Simulation summary

crystal; space group; system; method; remark; result
α-quartz SiO2; P3_221, No. 154; complex formed by Si-site Hf and F in an interstitial position (Hf_Si–F_i), M_tot = 0 μ_B at q = +1, M_tot = 1 μ_B at q = 0, metastable state at q = 0; HISS; "it has rearranged away from the named sites; the same atoms are lower as another defect; a lower electronic state was found; such values missed their lab check"; "vertical transition energy for radiative electron capture, initial charge state +1 0.33 eV; vertical valence-band-to-defect transition energy, initial charge +1 8.65 eV"
HfAl2O5 in non-crystalline form; -; reaction Al-O + HCl → Al-Cl + H-O of one molecule with one Al-O bond, one scissile bond of 1.8 Å chosen for a low-energy transition state and product, 4 O around the attacked Al, 3 Al around the leaving O at 120° and 131° to the scissile bond; r2SCAN+rVV10; "this method missed its lab check on reaction energies; a learned potential made the glass; other bonds change too; the search is unsure in glasses with a metal; the molecule falls apart with no barrier; includes a lasting rearrangement of the glass"; "Gibbs free energy of reaction at 25 °C with each gas at 1 bar 0.21 eV; Gibbs free energy of reaction at 400 °C with each gas at 1 bar 0.83 eV; Gibbs free energy of reaction at 900 °C with each gas at 1 bar 1.62 eV"
monoclinic HfO2; P21/c; W on Hf's site next to interstitial O, charge -1, spin 1/2, about C1 symmetry, nucleus: O with 1 W at 2.05 Å, 2 Hf at 2.06 to 2.09 Å and 1 O at 2.33 Å, 2.05 Å from the atom with the most spin; r2SCAN on HSE06 geometries; in a test radical the isotropic part was over 25% off the all-electron value; "isotropic ¹⁷O HFCC -2.64 MHz; anisotropic ¹⁷O hyperfine coupling constant b (A∥ = a + 2b) -3.40 MHz"
Si(100)-2×1 fully terminated by H–Si–Si–H dimers; -; reaction Si-H* + GaMe3 → Si-Me* + GaHMe2 (ligand's swap with surface hydrogen), 1.18 nm² supercell; HSE06-D3(BJ)//r2SCAN+rVV10; its k-points omit Γ, so the gap may be too wide; vacuum-aligned lowest empty level of the slab after reaction and purge of any gaseous product -3.23 eV
amorphous 10:1:1 indium-gallium-zinc oxide; -; mean spectrum of 8 random O atoms, non-defective cell, melt-quench realization 7, spectrum broadened by 1 eV, photon energies calibrated using the experimental ZnO peak; r2SCAN with half a core hole; "not checked against measurements; a learned potential made the glass"; "O K-edge absorption cross section at the 1st of 2 peaks 0.95 Mb; maximum cross-section σ_max of O K-edge absorption peak 2 of 2 0.89 Mb"
gaseous SO2F; -; name: fluorodioxosulfur; G0W0@ωB97X-D3(BJ)//ωB97X-D3(BJ); not checked against measurements; "binding energy of occupied level 7, counted from the highest, with levels of like energy grouped 16.6 eV; binding energy of occupied level 8, counted from the highest, with levels of like energy grouped 17.0 eV; binding energy of occupied level 9, counted from the highest, with levels of like energy grouped 18.4 eV; binding energy of occupied level 10, counted from the highest, with levels of like energy grouped 18.5 eV; binding energy of occupied level 11, counted from the highest, with levels of like energy grouped 18.9 eV; binding energy of occupied level 12, counted from the highest, with levels of like energy grouped 19.6 eV"
hydroxylated (0001)-oriented α-Al2O3 slab with 5.1 singly coordinated and 5.1 bridging OH groups per nm²; -; "C atom (in C9H24HfN3; bonded to 3 H and N; one of 3 alike) of the adsorbed product of the step O-H* + Hf(NEtMe)4 → O-Hf(NEtMe)3* + HNEtMe, at a coverage of 0.73/nm²"; r2SCAN ΔSCF on r2SCAN+rVV10 geometries; "its lab check passed, but had no case like this; the product may have lower forms"; E_B(C 1s) (adsorbate-free surface E_vac = 0, calibrated to one experimental line) 290.36 eV
Mo-N bond-breaking reaction in wet etching of an oxidized molybdenum nitride surface (modeled as the cluster MoO2(OH)-NHMoO2OH) by aqueous HF2⁻; -; pathway with the entering group first bound to the metal, at 1 M etchant with 3 more explicit waters; ωB97M-V/C-PCM//B3LYP-D4; "this method missed its lab check; the change with temperature is unreliable; another path, with a much lower barrier, may be taken instead; the metal has fewer neighbors than in many solids, so may react far more easily than its film; the metal may hold too few waters; ωB97M-V's barriers on metals are below measured ones; forms with a further bridge, which can be much lower, were left out"; common logarithm of the transition-state theory (TST) rate per bond per second in 1 molar etchant at 80 °C 9.0
MnCl2(s); R-3m; etch reaction MnCl2(s) + 2 CH3SH(g) → Mn(SCH3)2(g) + 2 HCl(g); ωB97M-V//r2SCAN+rVV10; only r2SCAN+rVV10 has a lab check's verdict; overall reaction energy per removed atom 4.05 eV
a-InGaZnO4 surface, OH coverage 6.9 nm⁻²; -; "reaction O-WCl4* + H2O → O-WCl3(OH)* + HCl (co-reactant's ligand exchange; following O-H* + WCl5 → O-WCl4* + HCl; the grafted W is bonded to one O and one OH of the surface), 1.16 nm² surface cell"; HSE06-D3(BJ)//r2SCAN+rVV10; "not checked against measurements; charge probably enters the slab's conduction band, so it's sensitive to the k-mesh and method; its electronic state is in doubt; one patch of a glass that a learned potential made; other bonds change too; the reference surface relaxed to a lower form; the starting fragment isn't quite the equation's"; overall reaction energy, from separated reactants to separated products 0.84 eV
InP(110) + 0.7 O/nm² (adsorbed on the bare surface); -; reaction O(g) → O(surface), 1.47 nm² surface cell; HSE06//r2SCAN+rVV10; "r2SCAN+rVV10 missed its lab check on metals; this coverage is unstable against its neighbours, or a lower structure was missed"; mean energy change of the reaction on going from zero to this coverage -4.25 eV
gaseous SiMe3(CH2tBu); -; name: trimethyl(neopentyl)silane; G0W0@ωB97X-D3(BJ)//ωB97X-D3(BJ); -; binding energy of occupied level 13, counted from the highest, with levels of like energy grouped 17.8 eV
the gas-phase dissociative ionization e⁻ + MoO2(NH2)(iPr-amd) → MoO(NH2)(iPr-amd)⁺ + O + 2 e⁻; -; iPr-amd: N,N'-diisopropylacetamidinato; PBE0-D3(BJ)//ωB97X-D3(BJ); not checked against measurements; thermodynamic threshold (T = 0 K) 11.38 eV
rutile TiO2 with 1 La for Ti and 1 Sb for Ti in 16 formula units; -; lowest arrangement found, stress-free, space group P1, the ideal rutile cell's axes a ≤ b; DFT (PBEsol); "not checked against measurements; the rutile cell is partly reconstructed; the rutile cell can't hold a distortion that may lower it"; "cell parameter a 4.638 Å; lattice parameter b 4.641 Å; lattice parameter c 3.022 Å; V/Z 32.53 Å^3; largest cell-angle deviation Δθ_max from 90° 0.6 degrees"
Ruddlesden-Popper Ba3Ti2O7; -; (001) film at -2% biaxial strain, space group I4/mmm, the ideal Ruddlesden-Popper cell's axes a ≤ b; DFT (PBEsol); "the same calculation in r2SCAN+rVV10 missed its lab check; r2SCAN+rVV10 missed a lab check of how strain shifts anatase's soft mode"; "fraction of the a-axis ionic permittivity due to the soft mode 0.24; fractional soft-mode contribution to ε_ion along b 0.24"
Si cluster model SiH2(SiH3)-H undergoing Si-H oxidation by peroxyacetic acid in water; -; concerted oxidation with 3 additional explicit waters, etchant concentration 1 mol L⁻¹; ωB97M-V/C-PCM//B3LYP-D4; this method missed its lab check; "Gibbs free energy barrier at 25 °C (largest rise from the reactants or any preceding minimum) 152.7 kJ mol⁻¹; common logarithm of the transition-state theory (TST) rate per bond per second in 1 molar etchant at 25 °C -14.0"